Computed values

the MoN/o-Hf0.5Zr0.5O2/MoN stack in short circuit ((001)-oriented Pca2_1 film, Mo-terminated (0001) electrodes) (8 cation planes thick, ordered alloy, NiAs-type MoN strained to fit the film, abrupt single-domain model, polarization counted from cubic fluorite, at the interface that the polarization points toward) was studied in r²SCAN+rVV10 (remark: not checked against measurements; the electrode is strained by up to 8.1%), where its N_contacts/A for Hf(film)–Mo(electrode) equals 15.1 per nm², its minimum Hf(film)–Mo(electrode) interatomic distance d_min equals 2.91 angstrom and its mean interfacial bond length between film Hf and electrode Mo equals 3.29 angstrom.